Task: estimate the hybrid DFT (HSE06) result for C5 Si4 W1 (R3m).
Answer: density of electronic states g(E) within roughly 0.4 eV on either side of the Fermi level 0.185 states/eV per atom

Task: estimate the hybrid DFT (HSE06) result for a neutral Cu antisite on the Rh site in Al8 Cu1 Rh2 (C2/m) (33 atoms per supercell).
Answer: density of electronic states g(E) within roughly 0.4 eV on either side of the Fermi level 0.221 states/eV per atom

Task: estimate the r2SCAN+D3(BJ) result for Y6AsN2S2 (C2/m).
Answer: E_f -1.89 eV atom⁻¹

Q: What does hybrid DFT (HSE06) give for O replacing C in MAX-phase Ta2GaC (1 out of 8)?
A: The substitution energy is 0.11 eV.

Task: estimate the MACE-MPA-0 (machine-learned potential) result for the neutral Cr vacancy in a sheet of Br4 Cr1 Li1 (36-atom cell, μi = μi(pure element)).
Answer: E_form 4.18 eV

Task: estimate the DFT (r2SCAN) result for Ni5GaAs (P4/mmm).
Answer: density of electronic states g(E) within roughly 0.4 eV on either side of the Fermi level 0.424 states/eV per atom

Q: What does DFT (r2SCAN) give for the (100) facet of Cu2 Pd5 Ti1 (I4/mmm) (7.9 Å thin film)?
A: The mean nearest-neighbour (NN) spacing is 2.569 Å, the distance between the top and bottom atomic planes of the slab is 5.977 Å and the minimum distance between any two atoms is 2.527 Å.

Q: What does PBEsol+DMFT give for Mo2VSnS8 (P3m1)?
A: The highest long-lived on-site d-electron moment in the paramagnetic (PM) phase is 0.564 μB and the instantaneous d-shell moment (maximum over sites) is 1.836 μB.

Task: estimate the DFT-PBEsol result for Ca2 N3 Nb1 (C2/c).
Answer: V/N 15.1 Å3/atom

Q: What does vdW-DF3-opt1 give for Cu substituting for Ge in Hf2Ge (I4/mcm) (1 in 8)?
A: The density of electronic states g(E) within roughly 0.4 eV on either side of the Fermi level is 0.653 states/eV per atom.

Task: estimate the DFT-PBEsol result for the (110) facet of Nb1 Ni2 Zn3 (P4/mmm) (8.1 Å thin film).
Answer: surface energy per unit area 1.90 J m-2

Q: What does r2SCAN+D4 give for the (10-11) facet of Bi2 Hg1 (P-3m1) (9.4 Å thin film)?
A: The vacuum work function is 4.04 eV.